Calculated properties

VWAl [#107] | rev-vdW-DF2 | N(E) within ~0.2 eV of EF: 0.586 states/eV per atom | average vF: 3.144 10⁵ m/s
Al4NPAs2 [#111], +2% biaxial strain in the (001) plane | DFT (LDA) | N(E) within ~0.2 eV of EF: 0.035 states/eV per atom
HfMoSi2C4 [P3m1], -1% biaxial strain in the (0001) plane | DFT-HSE06 (remark: doubtful: the average over energy may be far from the value at the Fermi level itself, and can even change the other way) | N(E) within ~0.2 eV of EF: 0.295 states/eV per atom
TaMo3CN [#8] | optB88-vdW | N(E) within ~0.2 eV of EF: 0.570 states/eV per atom
YAgCuSi2 [#119] | r²SCAN-L | N(E) within ~0.2 eV of EF: 0.209 states/eV per atom
GaSnSe3 [#162] | DFT (LDA) | N(E) within ~0.2 eV of EF: 0.069 states/eV per atom
LaCuO3 [#167], +1.2% uniaxial strain along [11-20] | DFT-PBEsol | N(E) within ~0.2 eV of EF: 0.266 states/eV per atom | energy relative to the unstrained structure: 0.349 meV/atom | σ_uniaxial (tensile > 0): 1.302 GPa
TiRuNiAl [#216], on the lattice of TiRuRhAl | r²SCAN+SOC | N(E) within ~0.2 eV of EF: 0.554 states/eV per atom | maximum atom-resolved spin moment: 0.508 μB | largest magnitude of the atomic orbital moment μL: 0.023 μB
MgZr3N4 [I4/mmm] | PBEsol+SOC | N(E) within ~0.2 eV of EF: 0.223 states/eV per atom
Y2CoPtB [#123] | MS-PBEl | N(E) within ~0.2 eV of EF: 0.642 states/eV per atom
Sn3Ge2 [#44], at 1 GPa | AM05 | N(E) within ~0.2 eV of EF: 0.091 states/eV per atom
Zr3W2AlC2 [#156] | OFR2 | N(E) within ~0.2 eV of EF: 0.736 states/eV per atom